Calculated properties

At the PBEsol on HSE06 geometries level, a Mn–P defect pair (MnGa–PN) in GaN (gallium mononitride) (charge +1, spin 3/2, about Cs symmetry, nucleus: P with 1 Mn at 2.21 Å and 3 Ga at 2.25 to 2.26 Å, part of the defect, 2.21 Å from the atom with the most spin) (remark: the isotropic part lacks core polarization; in a test radical the isotropic part was over 25% off the all-electron value) shows an isotropic ³¹P hyperfine coupling a of -34.1 MHz and an axial ³¹P hyperfine coupling b (A∥ = a + 2b) of -12.6 MHz.
At the PBEsol on HSE06 geometries level, Tc on Ga's site in zinc-blende GaP (F-43m) (charge -1, spin 1/2, about C3v symmetry, nucleus: P with 4 Ga at 2.35 to 2.37 Å, 6.02 Å from the atom with the most spin, mean of 3 alike) (remark: the isotropic part lacks core polarization; in a test radical the isotropic part was over 25% off the all-electron value) shows an isotropic ³¹P hyperfine coupling a of 102 MHz and an axial ³¹P hyperfine coupling b (A∥ = a + 2b) of 5.27 MHz.
At the r2SCAN on HSE06 geometries level, Ga at the P position (GaP) in InP (indium monophosphide) (charge -1, spin 1/2, about C1 symmetry, nucleus: P with 4 In at 2.55 to 2.62 Å, 4.09 Å from the atom with the most spin) (remark: the isotropic part lacks core polarization) shows an isotropic ³¹P hyperfine coupling a of 88.2 MHz and an axial ³¹P hyperfine coupling b (A∥ = a + 2b) of 18.7 MHz.
At the DD-PBE0 on HSE06 geometries level, a P–P defect pair (PGe–PSi) in zinc-blende Si0.5Ge0.5 (an ordered alloy, charge +1, spin 1/2, about C3v symmetry, nucleus: P with 3 Ge at 2.38 Å and 1 P at 2.68 Å, part of the defect and with the most spin) (remark: the isotropic part lacks core polarization) shows an isotropic ³¹P hyperfine coupling a of 1043 MHz and an axial ³¹P hyperfine coupling b (A∥ = a + 2b) of 84.4 MHz.
According to DD-PBE0 on HSE06 geometries, P on Si's site next to a vacancy of Si in 3C-SiC (F-43m) (3C polytype, charge 0, spin 3/2, about Cs symmetry, nucleus: P with 4 C at 1.75 to 1.84 Å, part of the defect, 4.91 Å from the atom with the most spin) (remark: the isotropic part lacks core polarization) has an isotropic ³¹P hyperfine coupling a of -13.6 MHz and an axial ³¹P hyperfine coupling b (A∥ = a + 2b) of -0.39 MHz.
According to DFT-HSE06, an Al–P defect pair (AlSi–PSi) in zircon (ZrSiO4) (charge +1, spin 1/2, about Cs symmetry, nucleus: P with 4 O at 1.54 Å, part of the defect, 5.24 Å from the atom with the most spin) (remark: the isotropic part lacks core polarization) has an isotropic ³¹P hyperfine coupling a of -0.05 MHz and an axial ³¹P hyperfine coupling b (A∥ = a + 2b) of 0.21 MHz.